DFT results

Sr2Fe3O3S2 (Pbam), N substituting for S, 1 in 8
functional: DFT-PBEsol
electronic DOS in a window of about ±0.4 eV centered on the Fermi energy: 0.543 states/eV per atom
spin polarization near E_F: -46.94 %
net spin magnetisation per cell: 42.45 μB
largest on-site spin moment: 3.179 μB

HfZrSn (P4/nmm, #129)
functional: DFT-HSE06
electronic DOS in a window of about ±0.2 eV centered on the Fermi energy: 0.550 states/eV per atom

CdCl2-type cadmium bromide (R-3m, #166), 2D form, layer number N = 1
functional: r2SCAN+D3(BJ)
mean NN distance: 2.790 Å
separation of the outermost nuclei along the surface normal: 3.154 Å
unit-cell parameter a: 3.987 Å

MnWO4 (manganese tungstate) (Cmcm, #63), neutral missing O atom (v_O) (3-fold site), supercell size: 36 atoms
functional: optPBE-vdW
remark: not the ground state
net spin magnetisation per cell: 30 μB
largest on-site spin moment: 4.469 μB

ordered NiSe0.5S1.5, neutral missing S atom (v_S) in a sheet, 36-atom cell, chemical potentials of the pure elements
functional: MACE-MPA-0 (machine-learned potential)
E_form: 0.66 eV

SrAu8Ag3 (Cm, #8), Li-on-Ag substitution (Li_Ag) (next to 4 Ag and 12 Au), dopant: Li, 16.7%
functional: AM05
electronic DOS in a window of about ±0.4 eV centered on the Fermi energy: 0.275 states/eV per atom

Fe6Co (I4/mmm), (110) surface, 7.9 Å film
functional: DFT-r2SCAN
mean NN distance: 2.423 Å
slab thickness between the outermost nuclei: 6.042 Å
shortest interatomic distance: 2.378 Å

In2SSeTe (Cm, #8)
functional: DFT (LDA)
remark: doubtful: it includes the strain energy of another functional's geometry
formation energy: -0.37 eV per atom

ordered SnS1.5Te0.5 (Pmc21, #26)
functional: r2SCAN+D3(BJ)
mean atomic volume: 25.8 Å³/atom

VNCl4 (P-1), C substituting for N, 1 in 6
functional: HSE06+D3(BJ)
calculated largest energy gap near the Fermi level: 1.767 eV
calculated energy separation between the highest filled and lowest empty states: 1.767 eV
net spin magnetisation per cell: 1 μB

HfZr2S3Se3 (R3, #146)
functional: rVV10
bulk modulus: 37 GPa

TaCoNiSi3 (R3m, #160)
functional: MACE-MPA-0 (machine-learned potential)
remark: without LO-TO splitting
highest phonon wavenumber at q = 0 (without LO–TO splitting): 328 cm^-1

Ti3C2Si (P63/mmc), S substituting for C, 1 in 16
functional: PET-MAD-S 1.6 (machine-learned potential)
substitution energy E_sub: 0.04 eV

ZnO (Pnma), (100) surface, 8.5 Å film
functional: DFT-HSE06
surface energy per unit area: 0.69 J/m²

CuAu2Te4 (C2/m)
functional: AM05
mean atomic volume: 24.2 Å³/atom

RbSb2Se4(110) slab (P-1, #2), slab thickness = 10.6 Å
functional: DFT-HSE06
calculated smallest direct gap: 2.126 eV